First-principles data

| compound | symmetry | case | method | remark | result |
|---|---|---|---|---|---|
| LaNiGe | P4/nmm | (100) surface, 8.4 Å film | DFT-r2SCAN | - | density of states N(E) averaged over approximately E_F ± 0.2 eV 0.768 states/eV per atom |
| Au₂ZnAl₂ | Pmmn | (010) facet, 6.5 Å film | r2SCAN+D3(BJ) | doubtful | density of states N(E) averaged over approximately E_F ± 0.2 eV 0.227 states/eV per atom |
| Ag3Cu2 | I4/mmm | (110) surface, 7.9 Å film | optPBE-vdW | - | density of states N(E) averaged over approximately E_F ± 0.2 eV 0.274 states/eV per atom |
| CaLa₂Zn | Immm | - | r2SCAN+D3(BJ) | - | density of states N(E) averaged over approximately E_F ± 0.2 eV 0.850 states/eV per atom; average electron speed at the Fermi level 3.446 10⁵ m/s |
| PdCu₅ | Cmmm | - | r2SCAN+SOC | - | density of states N(E) averaged over approximately E_F ± 0.2 eV 0.292 states/eV per atom |
| Ag₇Cu₃ | P4/mmm | (110) facet, 8.1 Å film | BEEF-vdW | - | density of states N(E) averaged over approximately E_F ± 0.2 eV 0.312 states/eV per atom |
| Ba₃CuIn | C2/m | (010) facet, 8.6 Å film | DFT-r2SCAN | - | density of states N(E) averaged over approximately E_F ± 0.2 eV 1.021 states/eV per atom |
| full-Heusler FeCo₂Ga | - | (110) facet, 8.0 Å film | DFT-r2SCAN | - | density of states N(E) averaged over approximately E_F ± 0.2 eV 0.426 states/eV per atom; max. atomic spin moment m_s 3.079 Bohr magnetons |
| MgScAu2Si2 | P-6m2 | (11-20) surface, 6.3 Å film | DFT-HSE06 | - | density of states N(E) averaged over approximately E_F ± 0.2 eV 0.200 states/eV per atom |
| LaBi3 | I4/mmm | (100) surface, 7.1 Å film | DFT-PBEsol | doubtful | density of states N(E) averaged over approximately E_F ± 0.2 eV 0.633 states/eV per atom |
| ScAg₈ | I4/mmm | (110) facet, 6.1 Å film | HISS | - | density of states N(E) averaged over approximately E_F ± 0.2 eV 0.357 states/eV per atom |
| Ti₅Fe₄Rh | P4/mmm | (110) facet, 8.3 Å film | DFT-r2SCAN | doubtful | density of states N(E) averaged over approximately E_F ± 0.2 eV 0.744 states/eV per atom; spin polarization near the Fermi level -37.37 %; max. atomic spin moment m_s 2.532 Bohr magnetons |
| Ti₂TaMo₆ | C2/m | (001) facet, 8.2 Å film | DFT-HSE06 | - | density of states N(E) averaged over approximately E_F ± 0.2 eV 0.704 states/eV per atom |
| HfMoN₂ | P6̄m2 | (112̄0) facet, 4.4 Å film | DFT-PBEsol | - | density of states N(E) averaged over approximately E_F ± 0.2 eV 0.670 states/eV per atom |
| Ru2NiCu5 | P3m1 | (11-20) surface, 3.9 Å film | DFT-PBEsol | - | density of states N(E) averaged over approximately E_F ± 0.2 eV 0.947 states/eV per atom; spin polarization near the Fermi level -21.01 %; max. atomic spin moment m_s 0.597 Bohr magnetons |
| Pd3Ni | - | (0001) film, about 9 Å thick, with Pt for the outermost Pd | SOGGA | doubtful | density of states N(E) averaged over approximately E_F ± 0.2 eV 1.937 states/eV per atom |
| Y₃ScAg₂ | P4/mmm | - | r2SCAN+SOC | - | density of states N(E) averaged over approximately E_F ± 0.2 eV 0.972 states/eV per atom |
| NiAu₄Cu₅ | P4/mmm | (110) facet, 7.9 Å film | DFT-PBEsol | - | density of states N(E) averaged over approximately E_F ± 0.2 eV 0.433 states/eV per atom |
| ordered AgTe₀.₅S₀.₅ | Cmc2₁ | (110) facet, 12.2 Å film | vdW-DF3-opt1 | - | density of states N(E) averaged over approximately E_F ± 0.2 eV 0.153 states/eV per atom |
| CaPdCd | Pnma | (100) facet, 10.8 Å film | DFT-r2SCAN | - | density of states N(E) averaged over approximately E_F ± 0.2 eV 0.456 states/eV per atom |
| Pt₂NiGe₄ | R3̄m | - | DFT-PBEsol | - | density of states N(E) averaged over approximately E_F ± 0.2 eV 0.370 states/eV per atom |
| Y₅Bi₄Se | I4/m | - | mTASK | - | density of states N(E) averaged over approximately E_F ± 0.2 eV 0.197 states/eV per atom |
| L21 DyAg₂In | - | - | PBEsol+D3(BJ)+U | doubtful: the cells may be in different spin or electronic states, so their differences needn't come from the stated change | density of states N(E) averaged over approximately E_F ± 0.2 eV 2.157 states/eV per atom; spin polarization near the Fermi level -83.16 %; max. atomic spin moment m_s 4.803 Bohr magnetons |
| Ti₂Au₂C | R3̄m | (101̄1) facet, 7.9 Å film | DFT-PBEsol | doubtful | density of states N(E) averaged over approximately E_F ± 0.2 eV 0.668 states/eV per atom |